Compound  Space group  Case  Theory  Density of electronic states g(E) within roughly 0.2 eV on either side of the Fermi level [states/eV per atom]
IrPtSi2  P21/m  +2% biaxial strain in the (010) plane  r2SCAN  0.167